Computed values

SiO$_2$ on (110) silicon, O atom (bonded to 2 Si at 1.64 to 1.67 Å with an angle of 141°; 2.6 Å from the defect's centre; 0.4 Å into the Si from the interface) at a Si vacancy (charge -1; spin moment 1 μB; 2.9 Å into the Si from the interface) in a stack by PBEsol ΔSCF on HSE06 geometries (remark: atoms' shifts narrowly missed their lab check; one small model of the interface; includes this model's interface dipole) -> ΔE$_{init}$(O 1s) relative to the mean binding energy inside defect-free a-SiO$_2$ -0.01 eV, O 1s binding energy shift arising from final-state effects, relative to the average line inside the amorphous SiO$_2$ in the absence of the defect -1.32 eV
β-Si$_3$N$_4$(0001) with surface densities of 6.0 nm⁻² for NH$_2$ and 6.0 nm⁻² for NH, band of the Si-N stretch of NH2 bonded to Si (mixed with the antisymmetric Si-N stretch of NH bonded to two Si; 3 modes per cell) at the reacting site after the step N-H* + N-Hf(NH2)3* → (N)2Hf(NH2)2* + NH3 (earlier: HfCl4 binds at N-H and loses Cl as HCl, then NH3 replaces the grafted group's Cl with NH2, releasing HCl (three times)), in-plane cell area of 1.5 nm² by rev-vdW-DF2 (remark: not checked against measurements; the product may have lower forms; less sure, as it couples to atoms that were held) -> I$_{IR}$ per cell (E ⊥ surface) 20 km/mol
β-Ga$_2$O$_3$ (C2/m), Ga-site Zn paired with O-site Cl, charge +1, spin 1/2, on the Ga site with 4 O at a mean 1.84 Å and the O site with 3 Ga at a mean 1.91 Å, about C1 symmetry, nucleus: Ga with 4 O at 1.81 to 1.89 Å, 3.26 Å from the atom with the most spin by PBEsol on HSE06 geometries (remark: the isotropic part lacks core polarization) -> ⁶⁹Ga isotropic hyperfine coupling -32.4 MHz, b(⁶⁹Ga) (axial hf term, A∥ = a + 2b) -1.05 MHz
ordered In$_{0.25}$Al$_{0.75}$As (P$\bar{4}$3m), C in an interstitial position, alloy with ordered site occupancies by G₀W₀@r2SCAN + r2SCAN relaxation energies (remark: a lower state may be missing; not converged with the cell's size; not checked against measurements) -> trap level E$_t$ − E$_v$ (+/0) 0.93 eV, acceptor ionization energy (0/−) 1.45 eV
HfZrO4 (Pc), C on O's site next to Y on Hf's site, polar orthorhombic phase, Hf and Zr in alternate (001) planes, charge 0, spin 1/2, on the O site with 2 Hf and 2 Zr at a mean 2.19 Å, about C1 symmetry, nucleus: O with 2 Zr at 1.99 to 2.15 Å and 1 Y at 2.25 Å, 2.62 Å from the atom with the most spin by PBEsol on HSE06 geometries (remark: this charge is never the stable one) -> ¹⁷O Fermi contact term -14.0 MHz, anisotropic part b of the ¹⁷O hyperfine interaction (A∥ = a$_{iso}$ + 2b) -5.58 MHz, atomic spin population (Voronoi partitioning) 0.040 electrons
amorphous InGaZnO4 with 6.9 OH per nm², band of the torsion of OH bonded to Ga (one mode per cell) at the reacting site before the step O-H* + Si2Cl6 → O-Si(SiCl3)Cl2* + HCl (SiCl3 = trichlorosilyl), 1.2 nm² cell by PBEsol (remark: not checked against measurements; one small patch, and a learned potential made the glass) -> I$_{IR}$ per cell (E ⊥ surface) 15 km/mol
bare (100)-oriented germanium surface with asymmetric dimers in a primitive (2×2) pattern, surface Ge atom (bonded to 3 Ge, and to Al of the adsorbate; 0.3 Å below the adsorbate-free surface's top heavy atom) beside intact adsorbed AlCl3, coverage = 0.78/nm2 by r2SCAN on r2SCAN+rVV10 geometries -> Ge Bader charge (ground state) -0.43 e, final-state Bader charge of Ge, including the core-hole charge -0.66 e
MgO (Fm-3m), Ga on Mg's site next to Li on Mg's site, charge +1, spin 1/2, about Cs symmetry, nucleus: Ga with 6 O at 1.99 to 2.06 Å, part of the defect, 3.61 Å from the atom with the most spin by DD-PBE0 on HSE06 geometries (remark: HSE06, which gave the structure, may spread the hole too far; the isotropic part lacks core polarization) -> ⁶⁹Ga isotropic hyperfine coupling -2.98 MHz, b(⁶⁹Ga) (axial hf term, A∥ = a + 2b) 0.36 MHz
amorphous oxide of Ga and Zn in the atomic ratio 1:1, Zn atom (bonded to 5 O; 2.69 Å from the defect) at an O vacancy (charge 0; the missing O was bonded to 2 Ga and 1 Zn; nearest metals Ga at 1.2 Å, Ga at 1.7 Å, Zn at 2.7 Å, Ga at 3.1 Å and Zn at 3.3 Å) by HSE06 on r2SCAN geometries (remark: such values missed their lab check; a learned potential made the glass) -> ⁶⁷Zn quadrupole coupling C_Q (eQV_zz/h) -30.5 MHz
m-HfO$_2$, O interstitial paired with Hf-site Zr, charge +1, spin 1/2, about C1 symmetry, nucleus: Zr with 8 O at 2.10 to 2.29 Å, part of the defect, 2.18 Å from the atom with the most spin by DD-PBE0 on HSE06 geometries (remark: this charge is never the stable one; the isotropic part is numerically unsure by about 3 MHz; the isotropic part lacks core polarization) -> ⁹¹Zr isotropic hyperfine coupling constant 9.21 MHz
vacant Al site close to the coherent, pseudomorphic Al$_{0.25}$Ga$_{0.75}$N/GaN(0001) interface, 3.5 Å into the Al$_{0.25}$Ga$_{0.75}$N from interface 2, the N-face (000$\bar{1}$) of GaN against Al$_{0.25}$Ga$_{0.75}$N, site bonded to 4 N by TASK (remark: one site in one model; a metastable level in HSE06; the defect moves or rebonds away from this site; the same calculation in HSE06 missed its lab check) -> Fermi level position above the GaN VBM where the stable charge state changes between +3 and +2 0.59 eV
the aqueous cleavage of the Si-O bond of Si(C6H5)(OH)2-OSiH3 (a cluster model of a low-k film or a silane's monolayer) by HF2⁻, 3 further explicit waters, etchant at 1 mol/L, associative path by ωB97M-V/SMD//B3LYP-D4 (remark: this method missed its lab check; in ωB97M-V/SMD it lies below a neighboring minimum, so is no barrier from that side) -> G$_{rel}$ of the 2nd TS (H transfer, 25 °C, reference: reactants at infinite separation) 30.6 kJ mol⁻¹